an adatom of Pt on free-standing monolayer 1T-HfSe2; rev-vdW-DF2 (remark: not checked against measurements); binding energy of the free neutral atom to the sheet (positive if bound) 4.71 eV
atomic O on the Ni-terminated δ-Ni2Si(100) surface, axes b < a < c, 1.9 O atoms/nm², most stable site; BEEF-vdW on rescaled rev-vdW-DF2 geometries (remark: the same calculation in rev-vdW-DF2 missed its lab check on pure metals; the clean slab may be magnetic); E_ads(O) vs. H2O(g) − H2(g) (exothermic if < 0) -0.27 eV